Calculated properties

| formula | system | functional | remark | distance covered in the barrier-crossing hop [angstrom] | max. net displacement of a matrix atom in the diffusion jump [angstrom] | Em of that single hop from its higher-energy site (coarser settings) [eV] | energy barrier for that single jump from its lower-energy side at coarser settings [eV] |
|---|---|---|---|---|---|---|---|
| amorphous GeSe2 | one CO2 molecule, at one cell's bottleneck, centred 2.62 Å from the nearest atom of the undisturbed glass, closest contact O to Se 2.85 Å | r2SCAN+rVV10 | a learned potential made the glass; the top is approximate, as no saddle converged | 3.0 | 0.6 | 0.06 | 0.53 |
| standard-density a-SiO₂ network prepared by the bond-switch technique | one HF molecule, at one cell's bottleneck, in a ring of 7 Si and 7 O atoms, centred 2.41 Å from the nearest atom of the undisturbed glass, closest contact H to O 1.66 Å | r2SCAN+rVV10 | the glass is a bond-switching model | 2.6 | 0.1 | 0.06 | 0.18 |
| amorphous GeO2 | one NH3 molecule, at one cell's bottleneck, in a ring of 11 Ge and 11 O atoms, centred 2.21 Å from the nearest atom of the undisturbed glass, closest contact H to O 1.84 Å | r2SCAN+rVV10 | a learned potential made the glass; a lower path may be missing | 2.4 | 0.6 | 0.38 | 0.44 |
| amorphous HfAl2O5 | one Ar atom, at one cell's bottleneck, in a ring of 4 Al, 2 Hf and 6 O atoms, centred 1.37 Å from the nearest atom of the undisturbed glass, closest contact Ar to Al 2.30 Å | r2SCAN+rVV10 | a learned potential made the glass; bonds of the glass change; the top is approximate, as no saddle converged | 4.2 | 1.3 | 2.74 | 3.23 |